formula & system & theory & remark & result \\
\hline
interstitial H near the interfaces of the HfO2/SiO2 stack on Si(110) & 0.6 Å into the Si from interface 1, the upper (110) face of Si against SiO2, bonded to 1 Si at charge +1, bonded to 1 Si at charge -1, Fermi level at the VBM of Si, against H2 molecules & r2SCAN meta-GGA & one site in one model; its depth differs with its charge; not checked against measurements & formation energy of the defect with charge q = -1 1.84 eV \\
cyclo[C(CH3)(NCH3)N(CH3)Si] adsorbed on Ni/Si-terminated NiSi(010) (axes b < a < c) & - & RPBE//rev-vdW-DF2 & the same calculation in rev-vdW-DF2 missed its lab check; a bond is so stretched that an adsorbate may be little more than its pieces; some starts fell apart, so it may be short-lived & formation energy ΔEf with respect to gaseous CH4, NH3, SiH4 and H2 5.24 eV \\